First-principles data

Crystal & Space group & System & Functional & Remark & Result \\
\hline
amorphous SiOCN with 11% H (modelled as Si40O40N18C10H14) & - & reaction Si-C + HF → Si-F + H-C of one molecule with one Si-C bond, mean over 3 typical bonds & rev-vdW-DF2 on r²SCAN+rVV10 geometries & barely checked against measurements; the glass is a bond-switching model; probably about 0.2 eV too low, to judge by coupled cluster on molecules & relative TS energy ΔETS (w.r.t. the gas-phase reactant and guest-free glass) 1.48 eV; activation energy Ea from the lowest-energy pre-reaction state at the bond 1.41 eV \\
antipolar o-Hf0.5Zr0.5O2 (Pbca) with 9.38% Ba cation substitution compensated by 4.69% vacancies on the O sublattice & - & zero external stress, random alloy modelled by one Zr15Hf14Ba3O61 SQS & PBEsol & not checked against measurements & theoretical band-gap energy (counting any defect levels) 3.67 eV \\
amorphous In-Ga-Zn-O (In:Ga:Zn = 1:1:2) & - & 12 O atoms (those within 4 Å of the defect) at an O vacancy (charge 0; the missing O was bonded to 1 In, 1 Ga and 2 Zn; nearest metals Ga at 1.7 Å, Zn at 1.7 Å, In at 1.8 Å, Zn at 2.3 Å and In at 3.4 Å) & r2SCAN & not checked against measurements; a learned potential made the glass & mean initial-state O 1s core-level shift (CLS) in binding energy vs. the same atoms without the defect 0.02 eV \\
second transition state in the aqueous cleavage of the Si-N bond of Si(NHSiH3)2F-NHSiH3 (a cluster model of silicon nitride) by water (helped by H2PO4⁻) & - & 3 further explicit waters, etchant at 1 mol/L, associative path; at this point: H transfer & B3LYP-D4/C-PCM & - & interatomic distance r(Si-N) for the bond to the departing group 1.770 angstrom; absolute value of the imaginary frequency 127 cm^-1 \\
wurtzite GaN with Sc on 50% of the cation sites, with the dopants confined to every second basal plane & - & stress-free, Ga24Sc24N48 cell & r2SCAN & not checked against measurements & √(C33^D/ρ) 7.05 km/s \\
Cl⁻ + CuBr⁺ ion-pair channel of gas-phase CuClBr under electron impact & - & - & B2GP-PLYP-D3(BJ)//ωB97X-D3(BJ) & not checked against measurements & minimum energy thermochemically required for the reaction at 0 K 7.83 eV \\
Σ7 (41-50) twin boundary in WC-type MoP & - & - & r2SCAN & not checked against measurements & γGB 1.195 J/m^2; area-normalized excess volume 0.14 angstrom \\
B + Zn system (two neutral atoms in free space) & - & lowest potential curve found, separated-atom asymptote set to zero & scalar-relativistic PBE0 & not checked against measurements & interaction potential at an internuclear distance of 1.4 Å 4.314 eV; interaction potential at an internuclear distance of 1.5 Å 2.604 eV; interaction potential at an internuclear distance of 1.6 Å 1.522 eV; interaction potential at an internuclear distance of 1.8 Å 0.097 eV; interaction potential at an internuclear distance of 2 Å -0.429 eV \\
La interstitial in a-Al2O3 & - & EF at midgap & PBEsol on r²SCAN geometries & not checked against measurements; a learned potential made the glass & preferred charge state 3 e \\
the aqueous cleavage of the Si-Ge bond of Si(GeH3)(OH)2-GeH3 (a cluster model of SiGe) by NH3 & - & 3 further explicit waters, etchant at 1 mol/L, associative path & ωB97M-V/SMD//B3LYP-D4 & this method missed its lab check; ωB97M-V's barriers for Ge and SiGe are far above those from measured etch rates & gas-phase electronic energy term in the Gibbs free energy barrier ΔG‡ at 25 °C 49.3 kJ mol⁻¹; continuum solvation correction ΔΔG_solv to the free-energy barrier at 25 °C -33.7 kJ mol⁻¹; zero-point energy contribution to the Gibbs free energy of activation at 25 °C 0.2 kJ mol⁻¹; thermal contribution to the activation enthalpy (excluding zero-point energy) at 25 °C -4.8 kJ mol⁻¹; entropic barrier −TΔS‡ at 25 °C 63.2 kJ mol⁻¹ \\
the aqueous conversion of [Fe(C6H4O2)2(H2O)2]⁻ (distorted octahedral, sextet, ligand bound by 4 phenolic O) to [Fe(C6H4O2)2(H2O)]⁻ (trigonal bipyramidal, sextet, ligand bound by 4 phenolic O) & - & balanced by liquid water; ligand, in any protonation state: catecholate & ωB97M-V/SMD//B3LYP-D4 with no outer waters & not checked against measurements & standard free energy change ΔG° at 25 °C 8.0 kJ mol⁻¹ \\
cubic InSb(110) surface & F-43m & In site 0.83 Å under the highest surface atom, optimized 1×1 slab, 18.5 Å thick, cut between layers with spacing d = 2.32 Å, In + Sb termination at both top and bottom & r2SCAN & - & z − z_bulk (z along the outward surface normal) -0.55 angstrom; lateral displacement relative to the bulk-terminated position 0.48 angstrom; QTAIM atomic charge 0.46 e; d_min(In-Sb) 2.807 angstrom \\